Simulation summary

Compound  Symmetry  Method  Remark  Barrier to splitting adsorbed H2O by a learned potential, which relaxed the structures [eV]  Transition-state energy for splitting H2O by a learned potential, which relaxed the structures [eV]
HfCo3Si2 (11-3) surface  C2/m, No. 12  PET-MAD, on structures that it relaxed and DFT didn't  on (11−3), O next to Hf, H to Co and Hf  0.42  -0.676